Within DFT-PBEsol, a (100)-oriented surface of NiIn2 (space group Fddd, orthorhombic) (film thickness 7.9 Å) is found to have a density of states within about 0.2 eV of the Fermi energy of 0.514 states/eV per atom. A (111)-oriented surface of Pd6BBi2 (space group Fm-3m, cubic) (film thickness 9.6 Å) was studied in DFT-PBEsol, where its work function φ equals 4.60 eV. Within DFT-HSE06, ZnIn5Ga4 (space group C2/m) is found to have a theoretical band gap E_g of 0.00 eV. Within HISS, a (10-10)-oriented surface of Mg3Ir2RhIn3 (space group P-62m, hexagonal) (film thickness 6.6 Å) is found to have a density of states within about 0.2 eV of the Fermi energy of 0.313 states/eV per atom. Neutral Cu_Ru in RuCuCo2Al4 (space group I4/mmm, tetragonal) (32-atom supercell, referenced to the pure elements) was studied in DFT-PBEsol, where its E_f equals 0.95 eV. Ga5AsNSb3 (space group Cm, monoclinic) was studied in SevenNet-0 (machine-learned potential), where its formation energy per atom equals -0.06 eV per atom. Within r2SCAN+D3(BJ)-ATM, BaSr2Pd2 (space group Cmc21, orthorhombic) is found to have a cell volume per atom of 33.8 A^3/atom. A slab model of the (001) surface of MgRuO4 (film thickness ~10 Å, plane indexed on the ordered lattice) was studied in PBEsol+DMFT, where its theoretical band gap E_g equals 0.00 eV.